Computed values

LAK predicts that a sheet of Pb4S3O has a VBM depth below vacuum of 3.9 eV.